Calculated properties

- ordered Hf0.8Ti0.2Se2, atomically thin sheet, in-plane ε_xx = ε_yy = +2%: GGA-PBEsol energy relative to the unstrained cell 7.700 meV/atom, mean in-plane stress, positive in tension 1.591 N/m
- diamond (carbon), uniaxial [001] strain of +1.5%: GGA-PBEsol energy relative to the unstrained cell 3.927 meV/atom, uniaxial stress, positive in tension 15.38 GPa
- fluorite-type cobalt disilicide, uniaxial [111] strain of -2%: GFN1-xTB (tight binding) energy relative to the unstrained cell 2.705 meV/atom, uniaxial stress, positive in tension -3.305 GPa
- ScInYGaN4 (P2/m, no. 10), uniaxially strained by +1.6% along [100], zero transverse strain: GGA-PBEsol energy relative to the unstrained cell 2.718 meV/atom, uniaxial stress, positive in tension 4.782 GPa
- WMoS4, sheet, +1.5% uniaxial strain in its plane, at right angles to a shortest lattice vector: GFN1-xTB (tight binding) energy relative to the unstrained cell 1.935 meV/atom, uniaxial stress, positive in tension 1.340 N/m
- indium gallium zinc oxide (R3m, no. 160), under biaxial strain of -1.5% in the (0001) plane: GGA-PBE energy relative to the unstrained cell 4.500 meV/atom, mean in-plane stress, positive in tension -4.088 GPa
- ZrSi5N8 (Pm, no. 6), under biaxial strain of -0.8% in the (100) plane: GGA-PBE energy relative to the unstrained cell 1.627 meV/atom, mean in-plane stress, positive in tension -2.675 GPa
- Ga3AlAs4 (Pm), +2% biaxial strain in the (001) plane: GFN1-xTB (tight binding) energy relative to the unstrained cell 6.711 meV/atom, mean in-plane stress, positive in tension 2.199 GPa